Simulation summary

According to r²SCAN+rVV10, RuRhBiO₆ (space group P4mm, No. 99) has a magnetic moment of 0.17 μB/atom.
According to r²SCAN+U, TaTiO₄ (space group I4₁md, No. 109) (remark: with a gain too small to trust) has a twist of the spin spiral of 338 ° per nm, a period of the spin spiral of 11 Å and an angle from collinear of the spiral's nearest spins that turn of 78 °.
At the r2SCAN level, TaNiSn (space group F-43m) shows a shear modulus of 76 GPa and a Young's modulus of 197 GPa.
At the r2SCAN level, Sr9Rh2Ag4 (space group P-1) shows a density of 4.76 g/cm³, an energy above competing phases of 5 meV/atom, a cohesive energy of 2.81 eV/atom and a states at Fermi level of 0.49 per eV per atom.
According to r2SCAN, Ba₆B₄₁O₁₃ (space group C2, No. 5) has a density of 4.10 g/cm³, an energy above competing phases of 50 meV/atom, a cohesive energy of 6.31 eV/atom and a states at Fermi level of 0.00 per eV per atom.
According to r²SCAN+rVV10, RhAl₂Se₅ (space group Pmn2₁, No. 31) has a formation energy of -0.78 eV/atom.
At the r2SCAN level, CoAlB₃O₈H (space group Cmce, No. 64) shows a shear modulus of 178 GPa and a Young's modulus of 434 GPa.
At the r2SCAN level, the (100) face of AlPtIrMn₂Si (space group P2₁/m, No. 11) shows a work function of 3.95 eV.
According to r²SCAN+U+rVV10, Nb₄Fe₂O₁₃ (space group P-1, No. 2) has a magnetic moment of 0.00 μB/atom.
At the r²SCAN+rVV10 level, WTaAlO₇ (space group Pnna, No. 52) shows a volume of 10.5 Å³/atom.
At the r²SCAN+rVV10 level, the (211) face of HgNa₂Te₂ (space group I-42d, No. 122) shows a surface energy of 0.36 J/m2.
According to r2SCAN, Al₂AgFe (space group P4/mmm, No. 123) has a magnetic moment of 0.00 μB/atom.